Simulation summary

NbN (P-6m2), Mn migration by the vacancy mechanism, on Nb's site, paired with a vacancy of Nb by r2SCAN -> q_Bader(Mn) at the transition state 1.07 e, magnetic moment of Mn at the transition state 3.68 Bohr magnetons, relaxation volume ΔV_rel at the transition state -3.8 Å³, shortest Mn–N separation in the transition-state geometry 2.25 Å, shortest Mn–Nb separation in the transition-state geometry 2.85 Å
TiO₂:Sr,Ta (rutile, 1 Sr_Ti + 2 Ta_Ti in 16 f.u.), lowest-energy configuration found, relaxed to zero stress, space group P1, ideal rutile axes with a ≤ b, single domain at 0 K and constant strain by PBEsol (remark: the same calculation in r2SCAN+rVV10 missed its lab check; the rutile cell can't hold a distortion that may lower it; the cell is polar, so this may be a frozen ferroelectric's response; undoped rutile TiO2 comes out much too soft) -> smallest principal value of the zero-frequency dielectric tensor 106, second-largest principal static dielectric constant 133, maximum principal static relative permittivity 220
IrSi (Pnma), interstitial P, most stable site, P taken from PH3 with release of H2 by RPBE on rescaled r²SCAN geometries (remark: not checked against measurements; the lowest interstitial has a host atom off its site, which may take a high barrier to reach; in the undisturbed crystal it would dissolve less, bind to vacancies more strongly and perhaps move faster) -> heat of solution without zero-point correction 2.11 eV, dissolution energy with r2SCAN zero-point correction 1.95 eV
SiCl adsorbed on Rh(100), surface cell area 1.16 nm² by optB88-vdW//rev-vdW-DF2 (remark: at best metastable in rev-vdW-DF2; a forced packing, past saturation) -> ΔE_f per adsorbate at θ = 11.2 nm⁻² (ref. SiH₄(g), HCl(g), H₂(g)) -2.62 eV
diamond-cubic Ge, B_Ge-Sb_Ge complex, at the measured lattice, charge 0, atom: Sb with 1 B at 2.33 Å and 3 Ge at 2.65 Å, part of the defect by HSE06 ΔSCF on r²SCAN geometries (remark: such values missed their lab check, which had only other elements; one k-point can split like atoms by about 0.3 eV) -> Sb 3d core-level shift with respect to Sb_Ge in the +1 charge state -0.24 eV
OH-terminated α-cristobalite SiO₂(101) with 4.9 single Si-OH groups per nm², band of the rock of CH3 bonded to Si (mixed with the antisymmetric Si-C stretch of CH3 bonded to Si; the 3rd highest in wavenumber of 3 such; one mode per cell) at the reacting site after the step O-H* + SiMe3(OMe) → O-SiMe2(OMe)* + CH4, cell area 1.6 nm² by PBEsol (remark: such values missed their lab check in r2SCAN+rVV10; the product may have lower forms; less sure, as it couples to atoms that were held) -> ω_harm 666 cm^-1
β-Ga₂O₃, Be_Ga-F_O complex, charge +1, spin 1/2, on the Ga site with 4 O at a mean 1.84 Å and the O site with 3 Ga at a mean 1.91 Å, about C1 symmetry, nucleus: Ga with 6 O at 1.91 to 2.13 Å, 2.13 Å from the atom with the most spin by DD-PBE0 on HSE06 geometries -> ⁶⁹Ga nuclear quadrupole coupling eQV_zz/h 17.5 MHz, net unpaired spin inside the atomic Voronoi polyhedron -0.006 electrons
a-In–Ga–Zn–O with cation ratio In:Ga:Zn = 1:2:1, H atom (neighbours Ga at 1.57 Å (which has 3 O); nearest O at 2.70 and 2.73 Å) at an O vacancy holding two H (charge +2; as one H on metal and a hydroxyl; the missing O was bonded to 2 Ga and 1 Zn; nearest metals Ga at 1.6 Å, Zn at 2.7 Å, Ga at 2.8 Å, Ga at 2.8 Å and Ga at 3.1 Å) by r2SCAN (remark: such values missed their lab check, which had only other elements; a learned potential made the glass) -> NQCC C_Q for ²H 0.070 MHz, asymmetry η_Q of the quadrupole coupling tensor 0.07
AuAl₂ (No. 225), Ir_Al by PBEsol on r²SCAN geometries (remark: not checked against measurements) -> solution energy of Ir relative to bulk Ir and bulk Al 1.70 eV
hexagonal BN, Si_B-V_N complex, at the experimental lattice parameters, charge state +2 by r2SCAN (remark: the vacancy's electrons may be shared out unevenly) -> average net Bader charge of 2 nitrogen atoms at a distance of 3.0 Å from the defect centre -2.21 e, average net Bader charge of 2 boron atoms at a distance of 3.3 Å from the defect centre 2.23 e, Bader charge on a single B atom at 3.4 Å from the defect centre 2.21 e
amorphous In-Zn oxide (In:Zn = 1:3), Zn atom (bonded to 4 O at 1.92 to 2.06 Å), defect-free, quenched sample 5 by LAK on r²SCAN geometries (remark: such values missed their lab check; a learned potential made the glass) -> electric quadrupole interaction constant C_Q(⁶⁷Zn) 15.2 MHz
amorphous In-Ga oxide (In:Ga = 2:1), 12 non-hydroxyl O atoms (those within 4 Å of the defect) at interstitial H (charge -1; as a hydroxyl; nearest metals In at 2.8 Å, In at 2.8 Å, In at 3.0 Å, In at 3.0 Å and In at 3.2 Å) by r2SCAN (remark: not checked against measurements; a learned potential made the glass; metals trap two of the electrons, and in HSE06 such forms are almost never as stable as charge +1; includes a lasting rearrangement of the glass; without the cell's charged background, about 0.2 eV higher per unit of positive charge) -> average defect-induced change in the initial-state O 1s binding energy of the same atoms -0.11 eV